First-principles data

Compound & Symmetry & Case & Theory & Result \\
\hline
RhCoZnAl & F-43m & (110) surface, 6.2 Å film & GGA-PBEsol & maximum local spin moment 0.712 Bohr magnetons \\
monoclinic NaLa2TlSe4 & P2/m & - & PET-OMat-S (machine-learned potential) & volume 31.2 Å^3/atom \\